DFT results

r2SCAN shifted to the HSE06 gap run on Rb4NpPu3O12 (space group Immm) finished: theoretical onset above band gap = 0.26 eV, onset of direct absorption at 10 per μm = 2.78 eV, direct absorption at 589 nm = 0.00 per μm, efficiency of an ideal solar cell 0.5 μm thick by direct absorption = 8.1 %
r2SCAN+rVV10 run on LiPbP (space group R-3m) finished: mean Bader charge (Li) = 0.87 e, mean Bader charge (Pb) = 0.55 e, mean Bader charge (P) = -1.42 e